Simulation summary

HSE gives an Au-for-Si substitution (Au_Si) in 3C-CSi (3C polytype, charge -1, spin 1, about C3v symmetry, nucleus: C with 4 Si at 1.87 to 1.90 Å, 4.78 Å from the atom with the most spin, mean of 6 alike) (remark: the ground state is unsure) an isotropic ¹³C hyperfine coupling a of 8.96 MHz, an axial ¹³C hyperfine coupling b (A∥ = a + 2b) of 1.73 MHz, a net spin on the atom (in its Voronoi cell) of 0.032 electrons, a net s spin on the atom (in its PAW sphere) of 0.003 electrons and a net p spin on the atom (in its PAW sphere) of 0.018 electrons.
LAK on r²SCAN geometries predicts that an In atom (bonded to 5 O and 1 H; to 6 O without the defect; 2.13 Å from the defect) at an O vacancy holding one H (charge +1; as H on metal; the missing O was bonded to 3 In and 1 Zn; nearest metals In at 1.9 Å, In at 2.3 Å, In at 2.3 Å, Zn at 2.7 Å and In at 3.3 Å) in amorphous In-Zn-O with In:Zn = 2:1 (remark: such values missed their lab check, which had only other elements; a learned potential made the glass) has a quadrupole coupling C_Q of ¹¹⁵In of -236 MHz.
HISS predicts that interstitial oxygen close to the interface between Al2SiO5 and GaN(0001) (1.3 Å into the amorphous Al2SiO5 from interface 2, the N face, (000-1), of GaN against Al2SiO5, bonded to 2 Al + 1 Si at charge +2, bonded to 3 Al at charge -2, Fermi level at the VBM of GaN, against O2 molecules) (remark: one site in one model; its depth differs with its charge; not checked against measurements) has a formation energy (charge -1) of 2.68 eV.
RPBE ΔSCF on r²SCAN+rVV10 geometries predicts that a Si atom (bonded to 2 C and 2 Cl) of intact adsorbed SiMe2Cl2 on bare Ir(111) (coverage 0.98 per nm²) (remark: not checked against measurements; at best metastable, as a reacted form is lower) has a core-level Si 2p3/2 binding-energy shift (relative to Si bonded to 2 C and 2 Cl in gaseous SiMe2Cl2, after adding the adsorbate-free surface's work function) of -0.93 eV.
BEEF-vdW on rev-vdW-DF2 geometries predicts that an ordered monolayer of the carboxylic acid C11H5F17O2 (R-COOH → RCOO* + H*, R = 1H,1H,2H,2H-perfluorodecyl, H* on a surface anion) on clean hexagonal La2O3(0001) slab (remark: this kind of calculation missed its lab check; at one density or more, includes a rearrangement of the surface) has a packing density with the lowest energy per molecule (out of 2.49, 2.99 and 3.74) of 3.74 molecules/nm².
RPBE gives the complex formed by the Li interstitial and substitutional B (Li_i–B_Ge) in α-Ge (at the measured lattice, charge 0, C3v symmetry, local vibrational mode: the 2nd highest of 4, 2-fold degenerate) (remark: may depend on the cell's size and k-points) a harmonic wavenumber of 500 cm-1.
PBEsol on HSE06 geometries predicts that the complex formed by the Na interstitial and a Zr-for-Si substitution (Na_i–Zr_Si) in alpha-quartz O2Si (P3221) (charge 0, spin 1/2, about C1 symmetry, nucleus: O with 2 Si at 1.62 to 1.63 Å, 3.32 Å from the atom with the most spin) (remark: this charge is never the stable one) has an isotropic ¹⁷O hyperfine coupling a of -19.5 MHz, an axial ¹⁷O hyperfine coupling b (A∥ = a + 2b) of -1.31 MHz, a quadrupole coupling eQVzz/h of ¹⁷O of -5.13 MHz and a net spin on the atom (in its Voronoi cell) of 0.026 electrons.
HSEsol predicts that C on Al's site next to a vacancy of Al in alpha-Al2O3 (R-3c) (in its lowest form at each charge) (remark: the spin is unsure; the supercell may bias an open shell's anisotropy; not checked against measurements) has a lowest principal value of the elastic dipole (positive if it expands the crystal) (charge 0) of 0.8 eV, a middle principal value of the elastic dipole (positive if it expands the crystal) (charge 0) of 3.1 eV and a highest principal value of the elastic dipole (positive if it expands the crystal) (charge 0) of 17.5 eV.
ωB97M-V//ωB97X-D3(BJ) predicts that an intermediate of the gas-phase ligand exchange Ir(EtCp)(cod) + AlCl3 → Ir(cod)Cl + Al(EtCp)Cl2 (singlet, with both the old and the new bonds; cod: 1,5-cyclooctadiene) (remark: not checked against measurements) has an enthalpy at 298 K relative to the separated reactants of -22.3 kJ/mol.
PBEsol on rescaled r²SCAN geometries gives the Mn-P pair (Mn on Cu's site and P on Cu's site) in Cu (Fm-3m) (108-site supercell, 4.41 Å apart, on lattice sites 4.37 Å apart, sharing 2 host neighbours) (remark: the same calculation in r2SCAN missed its lab check on indium's pairs in Cu and Ag) a binding energy (positive if they attract) of 0.016 eV.
r²SCAN+rVV10 predicts that a shorted capacitor of polar (Pca21) HfO2 (111) between V(111) electrodes (6 cation planes thick, bcc V strained to fit the film, abrupt single-domain model, polarization counted from cubic fluorite) (remark: not checked against measurements; an electrode reconstructed) has an out-of-plane electric field in the film (negative if it opposes the polarization) of 1.2 MV/cm.
r²SCAN+rVV10 gives a surface Si atom (bonded to H and 2 Si; 0.1 Å above the adsorbate-free surface's top heavy atom) beside adsorbed atomic H on 2×1-reconstructed Si(100) slab with both atoms of every dimer singly H-terminated (coverage 0.85 per nm²) (remark: a bond of the surface opens) a bond length Si-H of 1.49 Å and a bond length Si-Si of 2.32 Å.
HSE06-D3//r²SCAN+rVV10 gives ruthenocene adsorbed on bare InAs (110) (coverage 0.64 per nm², intact) (remark: the same calculation in r2SCAN+rVV10 missed its lab check) an adsorption energy (negative if bound) of -0.90 eV.
r²SCAN+rVV10 on rev-vdW-DF2 geometries predicts that an ordered monolayer of the alkyne C14H26 (R-C≡CH → RCC* + ½ H2, R = dodecyl) on bare Al(111) (remark: not checked against measurements; a thicker slab binds a little more weakly; a small difference, which magnifies errors) has a reaction energy per added molecule (on going from 3.63 to 4.15 per nm², negative if favourable) of -1.2 eV and a reaction energy per added molecule (on going from 4.15 to 4.84 per nm², negative if favourable) of -1.2 eV.
optB88-vdW//rev-vdW-DF2 gives the elementary step CH4* → CH3* + H* on CH3-precovered Ru(10-15) (7.4 CH3/nm²) (1.35 nm² cell) (remark: not checked against measurements) a reaction energy (each species adsorbed separately) of 0.63 eV.
r²SCAN on r²SCAN+rVV10 geometries gives a C atom (bonded to O and Mo, and to N of the surface; C-O 1.29 Å, C-Mo 2.20 Å, C-surface N 1.44 Å) of intact adsorbed Mo(CO)6 on bare (10-10) face of AlN (coverage 1.08 per nm²) (remark: a bond of the surface opens; less sure, as electrons probably drifted into a level that the hole pulls down) a Bader charge of C (with the core hole, counting its charge) of 0.07 e and an adsorbate's gain of Bader electrons with the core hole (which overstates the charge transfer) of 0.73.
HSE06 on r²SCAN geometries predicts that an O atom (bonded to 4 Zn; 3.25 Å from the defect) at interstitial H (charge +1; as a hydroxyl; nearest metals Ga at 2.4 Å, Zn at 2.5 Å, Zn at 2.6 Å, Zn at 2.8 Å and Ga at 2.9 Å) in amorphous Ga-Zn oxide (Ga:Zn = 1:2) (remark: such values missed their lab check; a learned potential made the glass; includes a lasting rearrangement of the glass) has a quadrupole coupling C_Q of ¹⁷O of 1.92 MHz.
DD-PBE0 on HSE06 geometries gives Zn on Y's site in cubic Y2O3 (Ia-3) (charge +1, spin 1, on the Y site with 6 O at a mean 2.28 Å, about C2 symmetry) (remark: a lower, rearranged state exists) a net spin on all the O atoms of 2.06 electrons, a net spin on all the Y atoms of -0.05 electrons and a net spin on all the Zn atoms of -0.01 electrons.
r²SCAN+rVV10 predicts that tetragonal (P42/nmc) ZrO2:Tb with Tb at a cation-site fraction of 12.5% and compensating V_O at an O-site fraction of 3.12% (stress-free, one quasi-random Zr28Tb4O62 cell) (remark: not checked against measurements) has a mean optical permittivity of 4.97.
r²SCAN ΔSCF on r²SCAN+rVV10 geometries predicts that a Cl atom (bonded to Hf of the surface) of the adsorbed product of the step SiCl3* → SiCl2* + Cl* (earlier: Si2Cl6 dissociates at its bond to SiCl3; SiCl3 = trichlorosilyl) on bare monoclinic HfO2(-111) (coverage 0.76 per nm²) (remark: not checked against measurements; the product may have lower forms) has a core-level Cl 2p3/2 binding-energy shift (relative to Cl bonded to Si in gaseous Si2Cl6) of -3.37 eV, an initial-state part of the Cl 2p3/2 shift (relative to Cl bonded to Si in gaseous Si2Cl6) of -1.99 eV and a final-state (screening) part of the Cl 2p3/2 shift (relative to Cl bonded to Si in gaseous Si2Cl6) of -1.38 eV.
ωB97M-V/C-PCM//B3LYP-D4 predicts that the aqueous cleavage of the Si-H bond of SiH(CH3)2-H (a cluster model of hydrogen-rich SiC or SiCO) by HF2⁻ (3 further explicit waters, etchant at 1 mol/L, direct path with no adduct) (remark: this method missed its lab check; the change with temperature is unreliable) has a log10 of the Eyring rate per bond in s⁻¹ (80 °C, 1 mol/L of etchant) of -2.1.
one-shot HSE06 on r²SCAN+rVV10 orbitals and geometries predicts that a free-standing α-PbO2-type (Pbcn) GeO2(110) slab with 4 cation layers (indexed on a 4.3 × 5.3 × 4.8 Å cell, with 2 H2O taken up on each face per 33 Å² cell) (remark: the same calculation in r2SCAN+rVV10 missed its lab check) has a surface energy (mean of both faces, relative to the crystal and free H2O at 0 K) of -0.37 J/m2 and an energy change from the bare film (per H2O taken up, negative if favorable) of -1.698 eV.
harmonic transition-state theory on rev-vdW-DF2 gives the reaction RhH(CO)4* + O* → RhH(CO)3* + CO2* on Rh(111) precovered with 10.2 O per nm² (1.57 nm² cell) (remark: this method missed its lab check on clean surfaces' barriers; it may split as it lands; the barrier may be too high, as the path starts above the reactants' lowest state; may be too fast, as any rise to the separated fragments isn't counted) a log10 of the forward rate constant in s⁻¹ (200 °C, per site at unit coverages) of -4.4, a log10 of the forward rate constant in s⁻¹ (300 °C, per site at unit coverages) of -1.4 and a log10 of the forward rate constant in s⁻¹ (400 °C, per site at unit coverages) of 0.8.
GGA-PBEsol gives sigma-9 (114)[1-10] symmetric tilt grain boundary in bcc Mo containing Pb (one solute atom per 0.84 nm²) (remark: only its sign in r2SCAN was checked against measurements) a Rice-Wang change in the work of separation per solute atom (negative if embrittling) (solute at its most stable site on either fracture surface) of -2.20 eV.
TASK on r²SCAN geometries predicts that P6_3mc InN with a substitutional S_N concentration of 8.9×10²⁰ cm⁻³ (2.78% of N sites) (periodic array of neutral dopants, at the undoped r2SCAN lattice, no spin-orbit coupling) (remark: the same calculation in HSE06 missed its lab check) has a computed change in the band gap on doping (between the host-like band edges) of 0.014 eV.
PBEsol on r²SCAN geometries predicts that vacancy-mediated migration of Li in cubic Mo3Si (Pm-3n) (on Mo's site, paired with a vacancy of Mo) (remark: not checked against measurements; activation energies built on it missed their lab check) has a migration barrier (in all three dimensions) of 2.42 eV and a top of the highest hop in which the guest moves (above the lowest guest-vacancy pair) of 1.22 eV.
r²SCAN gives a free-standing 5.38 nm thick (001) film of Al3Zr (I4/mmm) (D023 structure, 37 atomic layers, both faces Al-terminated and cut 2.14 Å above the next Al/Zr layer) (remark: this method missed its lab check on elements' work functions) a work function of 4.20 eV.
HSE06 at r²SCAN's lattice gives the complex formed by a missing Al atom and a Si-for-Al substitution (v_Al–Si_Al) in rhombohedral AlLaO3 (charge -2, C1 symmetry, local vibrational mode: the only one) (remark: its lab check passed, but had no case like this; may lie within the host's longitudinal optical band) a harmonic wavenumber of 799 cm-1.
r²SCAN+rVV10 gives the etch step (*N)SiF3 + HCl(g) → *NH + SiClF3(g) (HCl breaking the last Si-N back bond; once the site has reacted with 2 HF) on (0001) surface of β-Si3N4 terminated by F (6.0 nm⁻²) and NH (6.0 nm⁻²) (1.50 nm² cell) a zero-point correction to the activation barrier (from the adsorbed state) of 0.01 eV, a zero-point correction to the transition-state energy (relative to the separated reactants) of 0.04 eV, a zero-point correction to the adsorption energy before reaction of 0.03 eV and a zero-point correction to the reaction energy (from the separated reactants to the separated products) of 0.12 eV.
r²SCAN predicts that the Cu interstitial (Cu_i) in cubic ordered Ga0.25Al0.75P (P-43m) (an ordered alloy) has a Bader charge of the Cu atom (defect charge +1) of 0.24 e.
TASK predicts that V_O + S near the interface of a-La2O3 on a-SiO2 (1.8 Å into the amorphous La2O3 from interface 1) (remark: one site in one model; a metastable level in HSE06; the glass itself may hold the carrier; the defect moves or rebonds away from this site; includes a wider rearrangement of the stack; an unsure charge correction; its depth differs with its charge; the same calculation in HSE06 missed its lab check) has a transition level above valence band of amorphous La2O3 (+5/+4) of 0.73 eV and a transition level above valence band of amorphous La2O3 (+3/+2) of 0.05 eV.
RPBE gives HfB2 (P6/mmm) (AlB2-type structure) a lattice constant a of 3.163 Å and a lattice constant c of 3.513 Å. Experimentally, it has a = 3.141 Å (hexagonal).